| crystal | symmetry | case | method | remark | result | experiment |
|---|---|---|---|---|---|---|
| CsKAgGaF6 | F-43m | Ba substituting for Cs, 1 in 4 | PBE+D3(BJ) | doubtful: it includes the strain energy of another functional's geometry | substitution energy E_sub -1.5 eV | - |
| CoNi | R-3m | neutral Co-on-Ni antisite, 32-atom cell, Ni-rich | DFT-LDA | doubtful: it includes the strain energy of another functional's geometry | defect formation energy -0.1 eV | - |
| FeW₃ | Fm3̄m | - | DFT (PBEsol) | - | density of states N(E) averaged over approximately EF ± 0.4 eV 0.755 states/eV per atom; spin polarization near the Fermi level 25.39 %; G_VRH 118.5 GPa; E_Hill 312.6 GPa; maximum zone-centre phonon frequency ω_max of the modelled cell 207.3 1/cm; max. atomic spin moment ms 1.846 μ_B | - |
| Mo₄S₆SeTe | P3m1 | chlorine dopant on a sulfur site (ClS) (site 5 of 6), substituted fraction x = 1/18 | PBE+D3(BJ) | - | calculated maximum bandgap in the neighbourhood of the Fermi energy 0.337 eV; calculated ε(lowest unoccupied) − ε(highest occupied) 0.000 eV | - |
| Y₃Sc₂InN₆ | P2/m | neutral missing yttrium atom (VY) (site 1 of 2), 24-atom supercell | DFT (PBEsol) | - | mean radial shift ⟨Δr⟩ of the defect's first neighbours (negative if inward) 0.114 Å; max. displacement of host atoms 0.137 Å | - |
| GeSi5 | P-3m1 | Sb substituting for Ge, 1 in 6 | DFT (PBE) | - | substitution energy E_sub 1.1 eV | - |
| TiTaAl₄ | Amm2 | neutral missing aluminum atom (VAl) (site 3 of 4), pure-element reservoirs, 36-atom supercell | rSCAN | doubtful: it includes the strain energy of another functional's geometry | defect formation energy 2.1 eV | - |
| K4AgAuSb2 | C2/m | - | DFT (PBE) | - | CBM effective mass 0.36 mₑ | - |
| SrAg₂Si₂ | I4/mmm | - | SevenNet-0 (machine-learned potential) | - | formation enthalpy -0.3 eV/atom | - |
| TaNb3C4 | Pm-3m | - | DFT (PBE) | - | incompressibility 308 GPa | - |
| HfO₂ | Pca2₁ | (100) facet, 5.3 Å thin film | HSE03 | - | EA 2.9 eV | HfO2 (phase not stated): electron affinity = 2.5 eV |
| Cu₃Sn | P6₃/mmc | (0001) facet, 4.3 Å thin film | DFT-LDA | - | E_vac − EF 4.7 eV | - |
| TaSn₂S₅Se | Cm | - | PBE+D3(BJ) | - | frequency of the lowest Γ-point optical mode (negative values denote imaginary frequencies) 50.92 1/cm | - |
| Ge₄SSeTe₂ | Pm | free-standing 2D crystal, 2 monolayers | rev-vdW-DF2 | doubtful | cleaving energy 0.4 J m-2 | - |
| SnGe | Fmmm | (100) surface, 8.2 Å film | MS2 | doubtful | density of states N(E) averaged over approximately EF ± 0.2 eV 0.515 states/eV per atom | - |
| D019 NbCo₃ | - | - | DFT-LDA | - | calculated Eg 0.0 eV | - |
| TiCoSi | Pnma | (010) facet, 3.7 Å thin film | DFT (PBEsol) | - | E_vac − EF 4.5 eV | - |
| GaVC₂ | P6₃mc | (112̄0) facet, 4.9 Å thin film | DFT (PBEsol) | - | average distance from each atom to its closest neighbor 1.883 Å; extent of the slab's atomic coordinates along the surface normal 3.465 Å; shortest interatomic contact 1.807 Å | - |
| 2H-WSSe | - | - | DFT (PBE) | - | directionally averaged hole effective mass (harmonic mean) 0.685 mₑ | - |
| MgCdSSe | R3m | (112̄0) facet, 4.2 Å thin film | DFT (PBEsol) | - | VBM depth below vacuum 6.2 eV | - |
| Al₃PAs₂ | Imm2 | (010) facet, 6.0 Å thin film | LAK | - | calculated Eg (direct) 0.894 eV | - |
| InGa2AlS6 | Cm | sheet, 2 layers | PBE+D3(BJ) | - | calculated Eg 1.0 eV | - |
| BiSbTe3 | P2/m | sheet, 2 layers | optB88-vdW | doubtful: it includes the strain energy of another functional's geometry | cleaving energy 0.3 J m-2 | - |
| Si₃Sn₂C | P321 | - | PBEsol+D3(BJ) | - | formation enthalpy 0.2 eV/atom | - |